When Dy-doped m-Hf0.5Zr0.5O2 (P21/c), 12.5 cat% Dy, with 3.12% compensating O vacancies (cell and ions relaxed to zero stress, single Hf14Zr14Dy4O62 SQS cell) is calculated with GGA-PBEsol (remark: not checked against measurements), the mean optical dielectric constant is 4.98.
We ran LAK on r2SCAN geometries on a Zn atom (neighbours O at 1.91, 1.94, 1.97 and 2.08 Å; nearest metal Zn at 2.92 Å; 3.63 Å from the defect) at interstitial H (charge 0; as H on metal; nearest metals Zn at 1.8 Å, Zn at 1.9 Å, Zn at 2.9 Å, Zn at 2.9 Å and Ga at 3.2 Å) in non-crystalline In–Ga–Zn oxide with [In]:[Ga]:[Zn] = 1:1:4 (remark: a learned potential made the glass; this form is never the stable one in HSE06) and found that its local s spin magnetization inside the PAW sphere is -0.001 electrons, its p-orbital spin population in the atom's PAW sphere is 0.000 electrons and its d-orbital spin population in the atom's PAW sphere is 0.009 electrons.
We ran ωB97M-V//ωB97X-D3(BJ) on gaseous Co(allyl)(CO)3 (name: (allyl)tricarbonylcobalt) and found that its C 2p character of the excess-electron orbital in the rearranged anion is 64 %, its Co 3d character of the excess-electron orbital in the rearranged anion is 22 %, its C 2s character of the excess-electron orbital in the rearranged anion is 7 % and its spatial extent (rms radius) of the excess-electron orbital in the anion at its rearranged geometry is 2.1 angstrom.
We ran r²SCAN on a vacancy of N in wurtzite AlN [P63mc] (net spin 1 μB at charge +2 and 0 μB at charge +1) (remark: such values missed their lab check) and found that its lattice relaxation energy in charge state +2, starting from the relaxed structure of charge state +1 is 0.98 eV, its Huang–Rhys factor in charge state +2, starting from the geometry of charge state +1 is 28, its effective harmonic phonon energy of the q = +2 potential energy curve in the +2/+1 configuration coordinate diagram is 30 meV, its lattice relaxation energy in charge state +1, starting from the relaxed structure of charge state +2 is 1.18 eV, its Huang–Rhys factor in charge state +1, starting from the geometry of charge state +2 is 27 and its effective harmonic phonon energy of the q = +1 potential energy curve in the +2/+1 configuration coordinate diagram is 39 meV.
We ran transition-state theory on optB88-vdW//r2SCAN+rVV10 (no better than guessing on published processes) on the initial uptake of tricarbonyl(2,3-dimethylbutadiene)ruthenium with no inhibitor on bare Ru(0001) versus amorphous TiO2 with 4.1 OH per nm² (precursor at 10 Pa) (remark: r2SCAN+rVV10 missed its lab check on sticking probabilities; first steps on ideal surfaces, not a film's selectivity; one patch of a glass that a learned potential made; the limits are for a further step that takes 1 s or no time; this approach missed its lab check on selectivity; uptake on Ru(0001) may be too high) and found that its lower limit of log10 of the uptake-rate ratio Ru(0001)/TiO2 at 150 °C is 1.5, its lower limit of log10 of the uptake-rate ratio Ru(0001)/TiO2 at 250 °C is 2.3, its lower limit of log10 of the uptake-rate ratio Ru(0001)/TiO2 at 350 °C is 2.8, its log10(uptake rate on Ru(0001) / uptake rate on TiO2) at 150 °C, upper limit is 10.1, its log10(uptake rate on Ru(0001) / uptake rate on TiO2) at 250 °C, upper limit is 11.2 and its log10(uptake rate on Ru(0001) / uptake rate on TiO2) at 350 °C, upper limit is 10.2.
When SiHF(ads) → SiH(ads) + F(ads) on C54-TiSi2(131) (Si/Ti termination, a < b < c) is calculated with optB88-vdW//rev-vdW-DF2 (remark: not checked against measurements), the reaction energy with each species adsorbed separately is -0.70 eV.
When Hf0.5Zr0.5O2 (polar orthorhombic Pca2₁) doped with Sr on 3.12% of the cation sublattice and charge-balanced by vacancies on 1.56% of O sites (unstressed, one Zr16Hf15SrO63 SQS, uniform polarization inversion, polar → tetragonal → reversed polar) is calculated with r2SCAN+rVV10 (remark: not checked against measurements), the ΔE_sw (switching barrier) is 55.3 meV per formula unit, the energy difference between the reversed and initial states at fixed dopant positions is 29.7 meV per formula unit and the switched charge density along c divided by two (P_s) is 48.4 μC cm⁻².
When YCuAs2 [P4/nmm] (crystal structure from r2SCAN) is calculated with r²SCAN, the ballistic conductance per unit area across the (001) plane is 0.0762 ×10¹⁵ S/m², the ballistic conductance per unit area across the (100) plane is 0.495 ×10¹⁵ S/m², the ballistic conductance per unit area across the (110) plane is 0.424 ×10¹⁵ S/m², the ballistic conductance per unit area across the (101) plane is 0.461 ×10¹⁵ S/m² and the ballistic conductance per unit area across the (111) plane is 0.409 ×10¹⁵ S/m².